Computed values

compound	symmetry	system	functional	remark	result
W₂Co₂CuAl₃	#47	+1.5% biaxial strain in (100), no Poisson relaxation	DFT (PBE)	-	mean NN distance 2.590 Å; shortest W nearest-neighbour distance 2.574 Å; distance from W to its farthest first-shell neighbor 2.802 Å
Fe3Co2Ni	Cmmm	-2% biaxial strain in the (001) plane	DFT (PBE)	-	length of lattice vector a 3.822 Å; lattice parameter b 11.48 Å; unit cell dimension c 3.119 Å; D_calc 8.351 g/cc; mean NN distance 2.456 Å; shortest Fe nearest-neighbour distance 2.446 Å
In₄B₂P₃Sb₂As	#8	-	PET-OMAD-S (machine-learned potential)	-	formation energy per atom 0.1 eV per atom
PbSi₂Ge₃	#21	-	PET-MAD-S 1.6 (machine-learned potential)	-	volume per atom 24 Å³ per atom
WS₂	#194	+2.4% equibiaxial strain in (0001)	PBE+D3(BJ)	-	total (electronic + ionic) dielectric constant 12
TiMoS₂Se₂	#6	in the WMoS₂Se₂ lattice	optB88-vdW	-	electronic density of states near the Fermi level (within about 0.2 eV) 0.643 states/eV per atom
PdRu₃Ge₄	#6	-	DFT (PBE)	-	volume per atom 16 Å³ per atom
gamma-MoC	-	-	MACE-MPA-0 (machine-learned potential)	-	volume per atom 10 Å³ per atom
InGa₅P₃As₃	#6	under uniaxial strain of -4.5% in the [100] direction	MACE-MPA-0 (machine-learned potential)	-	volume per atom 23 Å³ per atom
CdMnCl4	-	sheet, +2% uniaxial strain in its plane, at right angles to a shortest lattice vector, other dimensions held	HSE06 hybrid DFT	-	ionization potential (IP) 7.8 eV
ordered TiSi₀.₆₂₅Ge₀.₃₇₅	#6	under uniaxial strain of +3% in the [010] direction	MACE-MPA-0 (machine-learned potential)	-	volume per atom 16 Å³ per atom
ZrCrSb₂	#164	-	DFT (PBEsol)	not the ground state	electronic density of states near the Fermi level (within about 0.2 eV) 0.620 states/eV per atom; ⟨vF⟩ 3.601 10⁵ m/s; degree of spin polarisation around EF 24.87 %; largest local magnetic moment (spin contribution) 2.821 μ_B
Pb₃Ti₂SnO₉	#8	-	DFT (PBE)	-	directionally averaged hole effective mass (harmonic mean) 0.673 m_e
InScSTe₂	-	nanosheet, biaxially strained in plane by +1%	DFT (PBEsol)	-	wavenumber of the lowest-lying optical phonon at the Brillouin zone centre (negative if imaginary) 15.48 cm^-1
C₃Si	#115	+2% biaxial strain in (001), no Poisson relaxation	RPBE	-	computed band-gap energy 1.6 eV
Co₂NiPt₃	#164	-	PET-OMat-S (machine-learned potential)	-	wavenumber of the lowest-lying optical phonon at the Brillouin zone centre (negative if imaginary) -51.70 cm^-1